First-principles data

DFT (r2SCAN) run on Cs3K3BrCl2I3 (Cm) finished: cell volume per atom = 44.5 Å3/atom